Simulation summary

Formula; Space group; Theory; Result
MgPdZn2Ga; Cmcm; r2SCAN; resistivity times mean free path along worst axis 16.5 ×10⁻¹⁶ Ω m²
hcp Y; P63/mmc; r2SCAN; "resistivity times mean free path along worst axis 24.7 ×10⁻¹⁶ Ω m²; spin polarisation of current 10 %"
SnSc4Te4; C2/m; r²SCAN+rVV10; resistivity times mean free path along worst axis 111 ×10⁻¹⁶ Ω m²
RhY; Cmcm; r2SCAN; resistivity times mean free path along worst axis 81.0 ×10⁻¹⁶ Ω m²